Simulation summary

gallium mononitride (GaN), 2D form by DFT (PBEsol) -> conduction band minimum below the vacuum level 3.1 eV
Ca3Hg2 (P4/mbm), +1.5% biaxial strain in the (110) plane, other dimensions held by DFT (PBE) -> computed VBM–CBM gap 0.0 eV
FeBiCl (Pmn21) by DFT (PBEsol) -> cell volume per atom 21 Å³/atom
Al2PAs (#6) by PBE0 -> computed VBM–CBM gap 2.6 eV
CrTaN2 (#8) by r2SCAN meta-GGA (remark: not the ground state) -> DOS within ~0.2 eV of EF 0.488 states/eV per atom, mean carrier speed at the Fermi energy 4.048 10⁵ m/s, spin polarisation in the vicinity of the Fermi level 12.64 %, maximum local spin moment 2.430 Bohr magnetons
Sc2Te2ClI (#156) by PBE+D3(BJ) -> minimum optical phonon frequency ω_min at the Γ point (imaginary modes negative) 24.65 1/cm
ScYAl2N4 (#6) by DFT (PBEsol) -> cell volume per atom 13 Å³/atom
LaCu2Ge2 (#139) by DFT (PBEsol) -> DOS within ~0.2 eV of EF 0.281 states/eV per atom
NbTeF2 (#123), (001) in-plane biaxial strain of +2.4% by DFT (PBEsol) -> DOS within ~0.2 eV of EF 0.613 states/eV per atom, mean carrier speed at the Fermi energy 4.358 10⁵ m/s, E_strained − E_unstrained 16.71 meV per atom, avg. in-plane stress (+ = tension) 4.965 GPa
NbZr3O8 (I4/mmm), at 3 GPa by r2SCAN meta-GGA -> volume change -1.107 %
Ga2TeSe (#160), (0001) in-plane biaxial strain of -1.5% by r2SCAN+rVV10 (remark: without LO-TO splitting) -> maximum zone-center phonon frequency (no LO-TO splitting) 300 1/cm
InGaPAs (#25) by DFT (PBE) -> cell length a 4.111 Å, unit-cell parameter b 4.138 Å, unit cell dimension c 5.880 Å, density ρ 4.821 g/cm3, average nearest-neighbor distance 2.486 Å, smallest first-neighbour distance of indium 2.572 Å
W2MoReS8 (P-6m2) by PBE+D3(BJ) -> cell volume per atom 17 Å³/atom
GeSc2Se4 (I-4m2) by DFT-LDA (remark: doubtful: the gap is so narrow that the bands may be inverted) -> average electron effective mass 0.38 m_e
HfMoN2 (P-3m1) by TPSS -> cell volume per atom 11 Å³/atom
RuIr (P-6m2) by DFT (PBE) -> DOS within ~0.2 eV of EF 0.912 states/eV per atom, mean carrier speed at the Fermi energy 5.438 10⁵ m/s